DFT results

MACE-MPA-0 (machine-learned potential) run on Ba3SrO4 [#65] finished: cell volume per atom = 20.8 A^3/atom